Simulation summary

crystal & symmetry & system & theory & remark & m$_{e}$* [m_e] \\
\hline
LiCuO & I4/mmm & +1.12% [110]/[001] shear strain & GGA-PBE & doubtful & 0.68 \\
Li$_{4}$GeO$_{4}$ & Cmcm & - & vdW-DF-cx & - & 0.56 \\
Sc2TaNbO8 & C2 & - & GGA-PBEsol & - & 2.06 \\
Li$_{6}$S$_{2}$HI & C2 & -1.5% (001) biaxial strain & GGA-PBEsol & - & 0.45 \\
elpasolite-type Cs$_{2}$AgInF$_{6}$ & - & uniaxial ε_[001] = +3%, ε$_{⊥}$ = 0 & GLLB-SC & - & 0.51 \\
WMo$_{3}$Se$_{2}$Te$_{6}$ & Cm & - & rev-vdW-DF2 & doubtful & 0.53 \\
Zn$_{3}$SeTe$_{2}$ & I$\bar{4}$m2 & - & GGA-PBE & - & 0.08 \\
cotunnite (PbCl$_{2}$) & - & biaxially strained by +2.25% in the (010) plane, cell otherwise fixed & LDA & doubtful & 1.06 \\
WMoS$_{2}$Se$_{2}$ & P$\bar{6}$m2 & under uniaxial strain of +1.5% in the [1$\bar{1}$00] direction & PBE+D3(BJ) & doubtful & 0.43 \\
GeCrTe$_{3}$ & - & nanosheet, ε$_{biax}$ = +2.4% in plane & TPSS & - & 0.61 \\
SiGe$_{5}$N$_{8}$ & Pm & +1.5% (001) biaxial strain & GGA-PBEsol & - & 0.28 \\
PbAl$_{2}$ZrO$_{6}$ & I$\bar{4}$2m & - & mBJ & - & 1.15 \\
YSc$_{2}$In$_{2}$N$_{5}$ & Immm & - & GGA-PBE & doubtful & 0.16 \\
Ga$_{3}$AlB$_{2}$N$_{6}$ & Amm2 & at 0.5 GPa & rev-vdW-DF2 & - & 0.34 \\
GeSe & Fm$\bar{3}$m & lattice parameters set to SnSe values & GGA-PBEsol & doubtful: the gap is so narrow that the bands may be inverted & 0.12 \\
B$_{3}$NP$_{2}$ & Imm2 & +2% (100) biaxial strain & GLLB-SC & - & 0.37 \\
Cs2CdZnO3 & Pc & +3% biaxial strain in the (100) plane, other dimensions held & GGA-PBEsol & - & 0.17 \\
WMoS$_{3}$Se & Cm & biaxially strained by +3% in the (100) plane, cell otherwise fixed & GFN1-xTB (tight binding) & doubtful: it relaxed to a cell whose proportions differ from the given one's by over 8% & 0.68 \\
AlBN$_{2}$ & P$\bar{6}$m2 & at 2 GPa & PBE+D3 & - & 0.64 \\
Cd$_{3}$Zn$_{2}$S$_{3}$Se$_{2}$ & R3m & - & mBJ & - & 0.22 \\
orthorhombic perovskite BaZrS$_{3}$ & - & - & GGA-PBEsol & - & 0.26 \\
WMo$_{3}$Te$_{8}$ & Imm2 & at 1.5 GPa & r²SCAN & doubtful & 0.47 \\
Ba$_{2}$Zr$_{2}$N$_{3}$F$_{3}$ & P$\bar{4}$m2 & - & GGA-PBEsol & - & 0.50 \\
Pb3CdSSe3 & R3m & -2% biaxial strain in the (0001) plane & GGA-PBE & - & 0.21 \\